| Compound | Case | Functional | d_NN(Sr–P) at q = +1 [angstrom] | Sr dopant offset from the lattice site at q = +1 [angstrom] | d_NN(Sr–P) at q = 0 [angstrom] | Sr dopant offset from the lattice site at q = 0 [angstrom] | d_NN(Sr–P) at q = -1 [angstrom] | Sr dopant offset from the lattice site at q = -1 [angstrom] |
|---|---|---|---|---|---|---|---|---|
| zinc blende boron phosphide | Sr substituting for B (Sr(B)) | DD-RSH-CAM | 2.45 | 0.86 | 2.48 | 0.86 | 2.53 | 0.85 |